Task: estimate the SCAN result for MnCoNiCd (F-43m).
Answer: average DOS within approximately ±0.2 eV of the Fermi level 0.690 states/eV per atom, mean Fermi velocity ⟨v_F⟩ 4.265 10⁵ m/s, electron spin polarization in an energy window around E_F -46.20 % and highest spin moment of any atom 3.756 Bohr magnetons

Q: What does PET-OMAD-S (machine-learned potential) give for Ca3Mg3Zn2 (P-62m, hexagonal)?
A: The lowest optical-branch frequency at the BZ center (negative for an imaginary mode) is 78.48 cm^-1.

Q: What does hybrid DFT (HSE06) give for In2Ga3P2As3 (Imm2, orthorhombic)?
A: The calculated smallest valence-to-conduction band gap at the same k-point is 1.097 eV.

Task: estimate the DD-PBE0+SOC result for Y2In2GaN5 (R-3m).
Answer: calculated energy band gap 1.99 eV

Task: estimate the DFT (r2SCAN) result for NbRh2Al3 (P4/mmm, tetragonal) (+1% biaxial strain in the (001) plane).
Answer: calculated energy band gap 0.00 eV

Task: estimate the PET-MAD-S 1.6 (machine-learned potential) result for CuZr2 (C2/m, monoclinic) (at 7.5 GPa) (remark: without LO-TO splitting).
Answer: highest Γ-point phonon frequency 253 cm^-1

Task: estimate the hybrid DFT (HSE06) result for ScZrRuCo (F-43m) (remark: doubtful: a missing or small moment may come from starting with too little spin, or none).
Answer: enthalpy of formation -0.52 eV per atom

Q: What does hybrid DFT (HSE06) give for Na5Al2 (R-3m) (remark: without LO-TO splitting)?
A: The highest Γ-point phonon frequency is 294 cm^-1.

Q: What does DFT (r2SCAN) give for NaCd2ScSe3S (Cm, monoclinic)?
A: The average distance from the Sc site to its 4 nearest neighbors is 2.534 Å.

Q: What does PET-OMat-S (machine-learned potential) give for ZrNiSi (P63mc)?
A: The enthalpy of formation is -0.86 eV per atom.

Task: estimate the hybrid DFT (HSE06) result for SiGe3O8 (C2).
Answer: calculated energy band gap 5.73 eV

Task: estimate the LDA+SOC result for TaVIr2O8 (Immm).
Answer: net magnetic moment μ 0.00 Bohr magnetons per atom

Task: estimate the MS0 result for BeHgZnTe3 (Imm2, orthorhombic).
Answer: enthalpy of formation -0.35 eV per atom

Task: estimate the DFT-PBEsol result for Co5Ga (Cmmm, orthorhombic).
Answer: ρ 9.344 g/cc, mean distance to the closest neighbouring atom 2.425 Å, lattice constant a 3.522 Å, b 10.51 Å, lattice constant c 3.499 Å and average first-shell bond length around the Co site 2.564 Å

Q: What does SevenNet-0 (machine-learned potential) give for Rb2Ca2SbBi (P4mm) (remark: doubtful: it relaxed to a cell whose proportions differ from the given one's by over 8%)?
A: The lowest optical-branch frequency at the BZ center (negative for an imaginary mode) is 43.93 cm^-1.

Task: estimate the hybrid DFT (HSE06) result for TiIrAl5 (P4/mmm).
Answer: calculated energy band gap 0.00 eV

Q: What does DFT (r2SCAN) give for CuAgHgSnSe4 (I-4)?
A: The atomic volume is 26.3 Å³/atom.

Task: estimate the PBEsol+DMFT result for NiB4 (R-3m) (+2% biaxial strain in the (0001) plane).
Answer: long-time d-shell moment in the paramagnet (maximum over sites) 0.000 Bohr magnetons, maximum instantaneous local moment of a d shell 1.053 Bohr magnetons and quasiparticle mass enhancement 1.060

Q: What does DFT (r2SCAN) give for WZnAl2 (I-4m2, tetragonal) (+2% biaxial strain in the (001) plane)?
A: The atomic volume is 14.9 Å³/atom.

Q: What does PBEsol+DMFT give for BaAuNiAs2 (I-4m2, tetragonal)?
A: The long-time d-shell moment in the paramagnet (maximum over sites) is 0.187 Bohr magnetons, the maximum instantaneous local moment of a d shell is 1.009 Bohr magnetons and the quasiparticle mass enhancement is 1.381.

Q: What does r2SCAN+rVV10 give for Tl2MnSnSe4 (I-42m, tetragonal)?
A: The net magnetic moment μ is 0.00 Bohr magnetons per atom.

Task: estimate the DFT (r2SCAN) result for HgGaAlTe2Se2 (C2, monoclinic).
Answer: enthalpy of formation -0.56 eV per atom

Q: What does mBEEF give for Zr4N2AsSb (P-6m2, hexagonal)?
A: The atomic volume is 16.4 Å³/atom.

Q: What does HSE06+D3 give for rhombohedral tungsten disulfide (-1.6% uniaxial strain along [1-100])?
A: The calculated energy band gap is 1.75 eV.
In the lab, unstrained WS2 (3R, R3m) shows an optical gap of 2.07 eV.